Simulation summary

compound & case & method & remark & orders of magnitude by which uptake on W(110) is faster than on Si$_{3}$N$_{4}$ at 250 °C & orders of magnitude by which uptake on W(110) is faster than on Si$_{3}$N$_{4}$ at 400 °C & orders of magnitude by which uptake on W(110) is faster than on Si$_{3}$N$_{4}$ at 550 °C \\
\hline
bare W(110) versus amorphous Si3N4 with 4.3 NH2 and 4.3 NH per nm² & initial uptake of MoCl5 after the inhibitor N,N-dimethylaniline (100 Pa; a layer with a one-molecule gap in each cell wherever it stays), precursor at 10 Pa & transition-state theory on r²SCAN+rVV10 (no better than guessing on published processes) & this method missed its lab check on sticking probabilities; first steps on ideal surfaces, not a film's selectivity; one patch of a glass that a learned potential made; the slab has a lower form; this approach missed its lab check on selectivity; uptake on Si3N4 may be too high; uptake on W(110) may be too high & 0.0 & 0.1 & 0.5 \\